{"formula": "CsBaIrH6(110) surface", "sg": "F-43m", "case": "5.8 Å thick film", "xc": "rSCAN", "E_vac − E_CBM [eV]": 1.02}
{"formula": "ScHf4N5", "sg": "C2/m", "xc": "r²SCAN", "a-axis length [angstrom]": 5.534, "b [angstrom]": 3.195, "unit-cell parameter c [angstrom]": 13.18}
{"formula": "Ni6In2C", "sg": "Fm-3m", "xc": "PET-OMat-S (machine-learned potential)", "elastic constant C11 [GPa]": 138.1, "elastic constant C12 [GPa]": 149.6, "elastic constant C44 [GPa]": 70.07}
{"formula": "MoNi9Ga2", "sg": "P4/mmm", "case": "neutral Mo on the Ga site, 48-atom host supercell, chemical potentials taken from the elemental phases", "xc": "GGA-PBEsol", "formation energy [eV]": 1.46}
{"formula": "Co6PdNi(11-20) surface", "sg": "P3m1", "case": "3.8 Å thick film", "xc": "HSE", "remark": "doubtful: the run may have ended in a false, metastable or unconverged electronic or spin state", "density of states within about 0.2 eV of the Fermi energy [states/eV per atom]": 0.162, "spin polarization ratio near the Fermi energy [%]": 39.23, "max. atomic spin moment ms [μ_B]": 2.352}
{"formula": "InGaS3", "sg": "Cmc2_1", "case": "atomically thin sheet, 2-layer-thick film", "xc": "r²SCAN+D3(BJ)", "electron band mass [m_0]": 0.30}
{"formula": "PtAu4Ag4(100) surface", "sg": "I4/mmm", "case": "8.5 Å thick film", "xc": "GGA-PBEsol", "surface energy σ [J/m²]": 1.27}
{"formula": "Mg2MoWSe8", "sg": "P2", "xc": "TPSS", "remark": "doubtful: it includes the strain energy of another functional's geometry", "mixing energy relative to MgMoSe4 and MgWSe4 in the P2/c structure [meV per atom]": -0.308}